Simulation summary

GeSc2Te4 (R-3m, rhombohedral), (0001)-plane biaxial strain: +1% | rVV10 (remark: without LO-TO splitting) | top zone-centre optical mode 226 cm-1
ZrTiPd (P4/nmm, tetragonal), +1.6% biaxial (001) strain at constant perpendicular cell length | GGA-PBEsol | computed electronic band gap 0.00 eV